{"compound": "Sr2PbSnO6", "space_group": "P21/c, no. 14", "method": "r²SCAN", "r²SCAN bandgap excluding SOC [eV]": 1.59}
{"compound": "Ca7SeBr12", "space_group": "R-3, no. 148", "method": "r²SCAN", "r²SCAN bandgap excluding SOC [eV]": 4.64}
{"compound": "K4ZnU3N8", "space_group": "R-3m", "method": "r²SCAN", "r²SCAN bandgap excluding SOC [eV]": 1.18}
{"compound": "C20H10Cl2N2", "space_group": "C2/c, no. 15", "method": "r²SCAN", "r²SCAN bandgap excluding SOC [eV]": 1.79}